DFT results

compound, space group, method, result
Tl2Ti(BO3)2, R-3m, DFT-HSE06, computed lowest direct bandgap 3.88 eV; computed electronic band gap Eg with SOC included 3.75 eV; computed minimum vertical band gap in the presence of SOC 3.88 eV
Cs2TaAt6, I4/mmm, DFT-HSE06, computed lowest direct bandgap 0.95 eV